{"compound": "SH⁺ + Bi(SH) + 2e⁻ fragmentation channel of gas-phase Bi(SH)₂ under electron impact", "method": "PBE0-D3(BJ)//ωB97X-D3(BJ)", "remark": "not checked against measurements", "0 K thermochemical limit for the reaction [eV]": 12.40}
{"compound": "amorphous In-Ga-Zn oxide (In:Ga:Zn = 4:1:1)", "system": "In atom (bonded to 5 O at 2.05 to 2.16 Å), defect-free, quenched sample 3", "method": "r2SCAN with semicore states", "remark": "such values missed their lab check, which had only other elements; a learned potential made the glass", "¹¹⁵In NMR quadrupolar coupling parameter C_Q [MHz]": 196}